First-principles data

* tetragonal K$_{2}$BeGeSe$_{4}$ in I-42m: r2SCAN electronic part of the relative permittivity at the r²SCAN level 5.09
* tetragonal Lu$_{2}$Hf$_{2}$TaAg$_{3}$ in P4/nmm: r2SCAN atomic volume 21 Å³/atom
* tetragonal CsSrAs in P4/nmm, element: Sr: r2SCAN r2SCAN ω$_{min}$ over optical modes at Γ and cell-doubling modes 12 cm^-1
* tetragonal GaPCl$_{8}$ in P-4m2: r2SCAN+D4 crystal density 2.40 g/cm³, E$_{compound}$ − E$_{competing}$ phases 13 meV per atom